Calculated properties

When a Ga0.5625Al0.4375N/In0.25Al0.125Ga0.625N heterostructure, coherently strained to (0001)-oriented GaN is calculated with HSE06 + spin-orbit coupling, the conduction band discontinuity ΔEc (positive if higher in In0.25Al0.125Ga0.625N) is -1.04 eV, the theoretical Eg(Al0.4375Ga0.5625N) is 4.00 eV and the theoretical Eg(In0.25Al0.125Ga0.625N) is 2.45 eV.